{"compound": "Ni-Al compound Ni₃Al₄", "space_group": "C2/m, No. 12", "system": "(001) surface plane, 4.6 Å film", "method": "GGA-PBE", "remark": "doubtful", "density of states within about 0.2 eV of the Fermi level [states/eV per atom]": 0.595}
{"compound": "Ti-W-Rh compound TiWRh₂", "space_group": "P4/mmm, No. 123", "system": "(110) surface plane, 9.8 Å film", "method": "r²SCAN", "remark": "doubtful: it includes the strain energy of another functional's geometry", "surface energy [J/m2]": 2.66}